| Crystal | Space group | Method | Remark | Magnetization M [μB per atom] |
|---|---|---|---|---|
| YCr₂As₃ | I4/mmm | r²SCAN+rVV10 | the magnetic order is undecided | 1.01 |
| NiCuCd2Zn2 | P4mm | r²SCAN+rVV10 | - | 0.00 |